## SnPtS4 (Imma)
PBEsol results
softest optical mode frequency at q = 0 (negative if unstable): 70.36 cm-1
orientation-averaged phonon thermal conductivity at 300 K: 14.41 W/(m K)
mean κ_lat of the monoisotopic crystal at T = 300 K: 14.76 W/(m K)

## C15 NbCr₂ (Fd-3m, no. 227)
HSE06 results
softest optical mode frequency at q = 0 (negative if unstable): 195.5 cm-1